Computed values

Q: What does optB88-vdW//rev-vdW-DF2 give for Ti(CH3CH(CH2)CH3)I3* + H* → TiI3* + CH3CH(CH3)CH3* on the Al-terminated Al3Ti(110) surface (remark: this method puts whole depositions too far uphill)?
A: The energy change of the surface reaction, each species adsorbed on its own is -0.63 eV.

Q: What does HSE06-D3(BJ)//r2SCAN+rVV10 give for the etch step (*Ge)2(*GeH)SiH + F2(g) → (*Ge)(*GeH)SiHF + *GeF (F2 breaking the Si-Ge back bond) on Si0.5Ge0.5(100)-(2×1), with one H on each dimer atom (at the Si that starts bonded to H at 1.49, Ge at 2.38, Ge at 2.39 and Ge at 2.45 Å, whose 2.39 Å bond breaks, 1.22 nm² cell) (remark: not checked against measurements; one random arrangement of the alloy)?
A: The energy of reaction (infinitely separated reactants to product) is -6.12 eV.

Q: What does rev-vdW-DF2 give for the reaction SiH2CH3* → SiHCH3* + H* on Si-terminated NbSi2(10-12) (remark: not checked against measurements)?
A: The energy change of the surface reaction, each species adsorbed on its own is -0.34 eV.

Q: What does r2SCAN+rVV10//rev-vdW-DF2 give for the reaction N2H4* → NH2NH* + H* on Rh(111) precovered with 3.0 CH2CHCH2 per nm² (1.01 nm² cell) (remark: not checked against measurements; the slab's lower magnetic state isn't used)?
A: The energy change of the surface reaction, each species adsorbed on its own is -0.59 eV.

Q: What does rev-vdW-DF2//r2SCAN+rVV10 give for the reaction [C2H3O2]* + WF6 → F* + [C2H3O2]WF5* at a full inhibitor layer of acetic acid (bound by AcOH + OH* → C2H3O2* + H2O; 5.4 per nm²) on amorphous Al2O3 with 7.2×10¹⁴ OH/cm² (cell footprint 1.11 nm²) (remark: not checked against measurements; one patch of a glass that a learned potential made; other bonds change too; the reference layer relaxed to a lower form; the slab has a lower form)?
A: The ΔE_rxn (separated reactants → adsorbed products) is 0.43 eV.

Task: estimate the RPBE//rev-vdW-DF2 result for CHNH2(ads) → CNH2(ads) + H(ads) on Al-terminated RuAl(100) (remark: not checked against measurements).
Answer: energy change of the surface reaction, each species adsorbed on its own 0.47 eV

Task: estimate the optB88-vdW//rev-vdW-DF2 result for the reaction Al(CH3)2(Cp)* → Al(CH3)(Cp)* + CH3* on Al-terminated θ-CuAl2(001) (remark: this method puts whole depositions too far uphill; a bond is so stretched that an adsorbate may be little more than its pieces).
Answer: energy change of the surface reaction, each species adsorbed on its own -0.36 eV

Task: estimate the RPBE//rev-vdW-DF2 result for the reaction Ru(Me-amd)2* + H* → Ru(Me-amd)* + HMe-amd* on Ru(10-15) (HMe-amd: N,N'-dimethylacetamidine, Me-amd: N,N'-dimethylacetamidinate) (remark: this method puts whole depositions too far uphill).
Answer: energy change of the surface reaction, each species adsorbed on its own -0.17 eV

Q: What does PBE0-D3(BJ) on r2SCAN+rVV10 geometries give for the reaction Mg-O + H2O → Mg-OH + H-O of one molecule with one Mg-O bond in amorphous-phase MgSiO3 (for a single typical 1.99 Å bond, target Mg 5-fold coordinated by O, leaving O attached to 1 Si and 2 Mg at 121° and 145° to the bond) (remark: the same calculation in r2SCAN+rVV10 missed its lab check on reaction energies; a learned potential made the glass; other bonds change too; the search is unsure in glasses with a metal; the attacked bond doesn't fully break; the product is barely a minimum)?
A: The net reaction energy E_rxn (reference: molecule in vacuum and empty glass matrix, negative values favorable) is 0.49 eV.

Task: estimate the rev-vdW-DF2//r2SCAN+rVV10 result for the reaction benzotriazole → C6H4N3* + H* (by N-H scission) on bare Cu(111) surface (cell footprint 0.88 nm²) (remark: not checked against measurements).
Answer: ΔE_rxn (separated reactants → adsorbed products) -0.89 eV

Q: What does r2SCAN+rVV10 give for the etch step (*Ge)(*Si)SiCl2 → the surface without it + SiCl2(g) (SiCl2 leaving; once the site has reacted with 1 Cl2; Ge in place of one of the site's Si neighbours) on Si(100)-(2×1):Cl with one Cl on each dimer atom (simulation cell with a 1.18 nm² cross-section parallel to the surface) (remark: this method missed its lab check on desorption; includes the strain of a crowded layer)?
A: The overall reaction energy to the desorbed products is 1.46 eV.

Q: What does PBE0-D3(BJ) on r2SCAN+rVV10 geometries give for the reaction Si-O + HCl → Si-Cl + H-O of one molecule with one Si-O bond in amorphous-phase Si2N2O (one site selected for a low-lying transition state and product, d(Si–O) = 1.63 Å, ∠Si–O–Si = 120°, attacked Si with 3 O and 1 N neighbors, leaving O with 2 Si) (remark: the same calculation in r2SCAN+rVV10 missed its lab check on reaction energies; a learned potential made the glass; the attacked bond doesn't fully break)?
A: The net reaction energy E_rxn (reference: molecule in vacuum and empty glass matrix, negative values favorable) is -0.40 eV.

Q: What does ωB97M-V//r2SCAN+rVV10 give for the reaction O-H* + APTES → O-Si(OEt)2(C3H8N)* + EtOH (APTES = (3-aminopropyl)triethoxysilane) on amorphous HfO2 with 6.7 OH per nm² (1.19 nm² cell) (remark: not checked against measurements; one patch of a glass that a learned potential made)?
A: The ΔE_rxn (separated reactants → adsorbed products) is -2.37 eV, the E(separated products) − E(separated reactants) is -1.70 eV and the by-product desorption energy is 0.68 eV.

Task: estimate the rev-vdW-DF2 result for the reaction Co(EtCp)* + O* → Co* + cyclo[C(CH2CH3)(O)CHCHCHCH]* on Co(0001) (remark: this method puts whole depositions too far uphill).
Answer: energy change of the surface reaction, each species adsorbed on its own 1.25 eV

Task: estimate the r2SCAN+rVV10//rev-vdW-DF2 result for the reaction HCN* → CH* + N* on Al/Ir-terminated IrAl(110) (remark: not checked against measurements).
Answer: energy change of the surface reaction, each species adsorbed on its own 0.42 eV

Q: What does optB88-vdW//rev-vdW-DF2 give for the splitting of adsorbed SiCl2N(CH3)2 into adsorbed SiClN(CH3)2 and one chlorine adatom on the silicon-terminated (10-11) plane of hexagonal MoSi2 (remark: not checked against measurements)?
A: The energy change of the surface reaction, each species adsorbed on its own is -0.54 eV.

Q: What does optB88-vdW//rev-vdW-DF2 give for the surface reaction Ti(NH2)Cl4_ads → Ti(NH2)Cl3_ads + Cl_ads on TiN(100), N/Ti termination (remark: this method puts whole depositions too far uphill)?
A: The energy change of the surface reaction, each species adsorbed on its own is -0.75 eV.

Task: estimate the RPBE//rev-vdW-DF2 result for MoO(NH)(OH)* → MoO(OH)N* + H* on the Mo/N-terminated β-Mo2N(001) surface (remark: this method puts whole depositions too far uphill).
Answer: energy change of the surface reaction, each species adsorbed on its own -0.23 eV

Task: estimate the rev-vdW-DF2 result for SiBr2I2(ads) → SiBr2I(ads) + I(ads) on Si-terminated Mo3Si(110) (remark: not checked against measurements).
Answer: energy change of the surface reaction, each species adsorbed on its own -0.47 eV

Q: What does rev-vdW-DF2//r2SCAN+rVV10 give for the reaction [C2H3O2]* + Ru(acac)2(CO)2 → [C2H3O2]Ru(acac)2(CO)* + CO (Ru(acac)2(CO)2 = bis(acetylacetonato)dicarbonylruthenium) at a full inhibitor layer of acetic acid (bound by AcOH + OH* → C2H3O2* + H2O; 3.4 per nm²) on amorphous SiO2 with 4.1×10¹⁴ OH/cm² (cell footprint 1.45 nm²) (remark: not checked against measurements; one patch of a glass that a learned potential made; the separated products may be too high; the slab has a lower form)?
A: The E(separated products) − E(separated reactants) is 0.75 eV.

Task: estimate the rev-vdW-DF2 result for the reaction CH3CHOH* → CH2CHOH* + H* on Ir(111) (remark: not checked against measurements).
Answer: energy change of the surface reaction, each species adsorbed on its own -0.21 eV

Q: What does r2SCAN+rVV10 give for the reaction N-H* + Mo(NtBu)2(NMe2)2 → N-Mo(NtBu)2(NMe2)* + HNMe2 (Mo(NtBu)2(NMe2)2 = bis(tert-butylimido)bis(dimethylamido)molybdenum) at a full inhibitor layer of acetic acid (bound by AcOH + NH2* → C2H3O2* + NH3; 4.3 per nm²), less one molecule per cell, on amorphous Si3N4, surface groups: 4.3 NH2/nm² + 4.3 NH/nm² (cell footprint 1.16 nm²) (remark: not checked against measurements; its edge-sharing tetrahedra may be unusually reactive; one patch of a glass that a learned potential made; the separated products may be too high; the slab has a lower form)?
A: The E(separated products) − E(separated reactants) is -0.39 eV.

Q: What does RPBE//rev-vdW-DF2 give for CH3CH(CH3)N(ads) → CH3C(CH3)N(ads) + H(ads) on Si-terminated CoSi2(111) (remark: not checked against measurements)?
A: The energy change of the surface reaction, each species adsorbed on its own is -0.58 eV.

Task: estimate the r2SCAN+rVV10//rev-vdW-DF2 result for the decomposition of the NO adsorbate to N and O adatoms on aluminum-terminated Al3Ta(110) (remark: not checked against measurements).
Answer: energy change of the surface reaction, each species adsorbed on its own -3.41 eV

Q: What does PBE0-D3(BJ) on r2SCAN+rVV10 geometries give for the reaction Si-H + HCl → Si-Cl + H2 of one molecule with one Si-H bond in amorphous hydrogenated silicon carbide (a-SiC:H) containing 42 at.% hydrogen (Si40C44H60 model) (3-bond average, typical sites) (remark: the same calculation in r2SCAN+rVV10 missed its lab check on reaction energies; the glass is a bond-switching model)?
A: The E_products − E_reactants (free molecule and empty glass as reactants, byproduct removed to the gas phase) is -0.33 eV.

Q: What does PBE0-D3(BJ) on r2SCAN+rVV10 geometries give for the reaction La-O + HF → La-F + H-O of one molecule with one La-O bond in amorphous-phase LaAlO3 (one site selected for a low-lying product, d(La–O) = 2.22 Å, ∠La–O–La = 118° and 127° involving this bond, attacked La with 6 O neighbors, leaving O with 3 La) (remark: the same calculation in r2SCAN+rVV10 missed its lab check on reaction energies; a learned potential made the glass; other bonds change too; the search is unsure in glasses with a metal; the molecule falls apart with no barrier; the attacked bond doesn't fully break)?
A: The net reaction energy E_rxn (reference: molecule in vacuum and empty glass matrix, negative values favorable) is -2.56 eV.

Q: What does rev-vdW-DF2 give for NH2(a) → NH(a) + H(a) on the Mo(110) facet (remark: not checked against measurements)?
A: The energy change of the surface reaction, each species adsorbed on its own is -0.92 eV.

Q: What does optB88-vdW//rev-vdW-DF2 give for the surface reaction ScBr3(ads) + AlH2(ads) → AlH2Br(ads) + ScBr2(ads) on Al/Sc-terminated Al3Sc(111) (remark: this method puts whole depositions too far uphill)?
A: The energy change of the surface reaction, each species adsorbed on its own is 1.11 eV.

Task: estimate the r2SCAN+rVV10 result for the etch step *AlCl + *Cl → AlCl2(g) (the Al is an adatom, and takes Cl from the terrace) on NiAl(110) with 6.5 chlorine atoms per square nanometre on the terrace (simulation cell with a 0.92 nm² cross-section parallel to the surface) (remark: not checked against measurements; the open-shell product is less sure).
Answer: overall reaction energy to the desorbed products 3.01 eV, E_des of the gaseous product 3.14 eV and E_des (from the most stable adsorbed form found) 3.54 eV

Task: estimate the rev-vdW-DF2//r2SCAN+rVV10 result for the etch step *NH2 + *NH → *N + NH3(g) (NH3 forming from NH2 and a neighbouring NH; once the site has reacted with 3 HF) on (10-10) face of GaN with no preadsorbed species (computational cell spanning 0.99 nm² in the surface plane) (remark: not checked against measurements; may include halogens' moves to other cations; other bonds change too; the initial surface may have a lower form).
Answer: reaction energy (to the separated products, at the best site found) 2.39 eV

Task: estimate the RPBE//r2SCAN+rVV10 result for the ligand transfer F* + HCOOH → HCOO* + HF, which hands HCOO to a top Ga atom (originally bonded to 3 F and 2 O) on β-Ga2O3(010) slab with a fluorinated surface holding 11.6 F per nm² (simulation cell with a 1.37 nm² cross-section parallel to the surface) (remark: not checked against measurements; the product has a lower form; the surface is metastable, as it has a lower form).
Answer: energy of reaction between the separated reactants and the separated products -0.18 eV and E_des of the gaseous product 0.30 eV

Q: What does r2SCAN+rVV10//rev-vdW-DF2 give for the surface reaction NiO(CH2CHCH2)_ads → NiO_ads + CH2CHCH2_ads over Ni(111) (remark: this method puts whole depositions too far uphill)?
A: The energy change of the surface reaction, each species adsorbed on its own is 0.44 eV.